Simulation summary

## monoclinic HfO2 (space group P21/c), vacancy of O next to interstitial H, charge -1, on the O site with 4 Hf at 2.14 to 2.25 Å, atom: Hf with 1 H at 1.97 Å and 6 O at 2.07 to 2.28 Å, 2.0 Å from the defect
r2SCAN ΔSCF results
remark: such values missed their lab check, which had only other elements; the frozen core may make Hf's shifts 10 to 20% too large
Hf 4f core-level shift relative to the perfect crystal: -1.21 eV
initial-state contribution to the Hf 4f core-level shift relative to the perfect crystal: -0.63 eV
final-state term of the Hf 4f CLS (referenced to the defect-free bulk): -0.58 eV

## O-enriched TiN(001)/monoclinic HfO2(010)/TiN(001) heterostructure (O excess of 3.7 nm⁻²), Hf atom (bonded to 5 O at 1.97 to 2.29 Å and 1 F at 2.10 Å; bonded to the added F; 3.0 Å into the monoclinic HfO2(010) from the electrode's outer plane) at interstitial F (2.6 Å into the monoclinic HfO2(010) from the electrode's outer plane) in a stack
LAK ΔSCF on r2SCAN geometries results
remark: atoms' shifts narrowly missed their lab check; one small model of the interface; includes a wider rearrangement of the stack; the shift's zero is unsure by a few tenths of an eV; the frozen core made Hf's shifts 21% too large in test molecules
Hf 4f binding energy minus its mean over atoms 3 to 5.5 Å from the metal in monoclinic HfO2(010) without the defect: -0.03 eV